crystal & symmetry & theory & remark & Pugh's ductility index (B/G) & compressional wave velocity [km s⁻¹] & shear wave velocity [km s⁻¹] & Debye-averaged speed of sound [km s⁻¹] & T$_D$ [K] & glass limit of κ$_{lat}$ [W m⁻¹ K⁻¹] \\
\hline
intermetallic Hf$_2$PtAu & P2$_1$/m, #11 & r2SCAN meta-GGA & metallic, and in good metals electrons carry most of the heat & 3.29 & 3.88 & 1.80 & 2.03 & 225 & 0.58 \\
intermetallic TiRh$_4$Zn$_3$ & P4/mmm, #123 & r2SCAN meta-GGA & metallic, and in good metals electrons carry most of the heat & 2.37 & 5.63 & 2.93 & 3.28 & 409 & 1.1 \\
B$_2$BeC$_2$ & Pmmn, #59 & r2SCAN meta-GGA & - & 1.24 & 13.4 & 8.37 & 9.22 & 1386 & 4.3 \\
Bi$_2$C$_4$O$_6$ & C2/m, #12 & r2SCAN+rVV10 & - & 2.41 & 3.60 & 1.86 & 2.08 & 260 & 0.72 \\